a-InGaZnO4 (cooling rate 3 K/ps), O atom (neighbours Zn at 2.00 Å (which has 4 O), In at 2.24 Å (6 O), In at 2.25 Å (6 O), In at 2.26 Å (6 O); 2.58 Å from the defect) at interstitial H (charge 0; as H on metal; nearest metals Zn at 1.8 Å, Zn at 1.9 Å, In at 2.5 Å, Ga at 2.8 Å and Zn at 3.4 Å); HSE06 on r2SCAN geometries (remark: a learned potential made the glass; the structure isn't a minimum in HSE06; this form is never the stable one in HSE06); s-projected atomic spin population (PAW sphere) 0.003 electrons; p-projected spin density integrated over the atomic PAW sphere 0.083 electrons